First-principles data

1. ordered W0.2Mo0.8C in P-6m2, no. 187: DFT-PBEsol N(E) within ~0.2 eV of EF 0.204 states/eV per atom, Hill shear modulus 261.0 GPa, Young's modulus (Voigt–Reuss–Hill average) 637.1 GPa, C11 663.2 GPa, C12 233.7 GPa, C13 184.1 GPa